DFT results

With r²SCAN, we obtain for CsGaTe2 (space group C2/c) a volume of 42 Å3/atom.
Calculations on TiCrSn4 (space group F222) with r²SCAN yield a volumetric mass density of 7.30 g/cc, an energy above the lowest-energy combination of other phases of 94 meV/atom, an E_coh of 3.57 eV per atom and a density of states at the Fermi level of 0.55 per eV per atom.
Calculations on AgBa₂C (space group #2) with r²SCAN yield a net magnetic moment μ of 0.0 μB/atom.
Calculations on Au₃PdV (space group #8) with r²SCAN yield an elastic shear modulus of 52 GPa and a Young modulus of 140 GPa.
With r²SCAN, we obtain for TlIn5S8 (space group C2/m) an E_form of -0.7 eV per atom.
Calculations on GeSb₄Se₄ (space group #164) with r2SCAN+D4 yield a volume of 28 Å3/atom.
With r2SCANh, we obtain for Cr₂F₉InO₃W₂ (space group #155) a largest atom-resolved magnetic moment of 2.35 μ_B, a magnetisation μ0M of 0.00 T and a ferromagnetic stabilization energy relative to the lowest competing magnetic order of -43 meV per magnetic atom.
Calculations on Bi₂Ni₂S₅ (space group #12) with r²SCAN yield a largest atom-resolved magnetic moment of 1.36 μ_B and a magnetisation μ0M of 0.00 T.
With HSE06, we obtain for GaO₃V (space group #194) a volume of 10 Å3/atom.
With r2SCAN+rVV10, we obtain for As₄CoNi₃Sc (space group #6) an E_form of -0.5 eV per atom.
Calculations on ErFeZn₂ (space group #129) with r²SCAN (remark: 4f moments left out) yield a largest atom-resolved magnetic moment of 2.36 μ_B, a magnetisation μ0M of 0.31 T, an absolute DOS spin polarization at EF of 27 % and a ferromagnetic stabilization energy relative to the lowest competing magnetic order of 10 meV per magnetic atom.
With r²SCAN, we obtain for Cs₄MgSn₈Tl₄ (space group #71) a net magnetic moment μ of 0.0 μB/atom.
Calculations on Ca2Hf5O12 (space group P-1) with r²SCAN yield a volumetric mass density of 8.16 g/cc, an energy above the lowest-energy combination of other phases of 36 meV/atom and an E_coh of 7.38 eV per atom.
With r2SCAN+U+rVV10, we obtain for CdGeMnO₄(1 1 0) (space group #62) an E_surf of 1.2 J m⁻².
Calculations on Ca₄P₂Te (space group #122) with r²SCAN yield a K0 of 46 GPa.
Calculations on MgN₄Nb₂ (space group #12) with r²SCAN yield an E_form of -1.1 eV per atom.